First-principles data

At the DD-RSH-CAM level, Ce on Ta's site in Aurivillius-phase SrBi2Ta2O9 in Cmc21 (remark: not checked against measurements) shows a q_max (stable charge states) of 1 e and a lower limit of the stable charge states of -1 e.